## monoclinic P2OS2 (C2/m)
MACE-MPA-0+D3(BJ) (machine-learned potential) results
lowest q = 0 optical phonon frequency ν_opt (minus sign if imaginary): -443.5 cm⁻¹

## tetragonal AlO (aluminum(II) oxide) (P4_12_12), constrained to the GaO lattice
r2SCAN results
theoretical energy gap: 3.50 eV

## cubic KVBr6 (F-43m)
PET-OMat-S (machine-learned potential) results
V/N: 36.0 Å³/atom

## monoclinic ScC2 (C2/m)
HSE06 results
theoretical energy gap: 0.00 eV

## cubic MgVRh2 (Fm-3m)
PBEsol results
incompressibility: 192 GPa

## trigonal W2AgTe4 (P3m1), constrained to the Nb2AgTe4 lattice
HSE06 results
theoretical energy gap: 0.00 eV

## Mg4ZnSeTe4 (Cm)
PBEsol results
formation energy: -0.80 eV/atom

## tetragonal NaCd2InS4 (I-42m)
PET-MAD-S 1.6+D3(BJ) (machine-learned potential) results
V/N: 25.5 Å³/atom